| Crystal | Space group | Method | Formation energy [eV/atom] |
|---|---|---|---|
| LiGdF₄ | I4₁/a, No. 88 | LAK | -4.08 |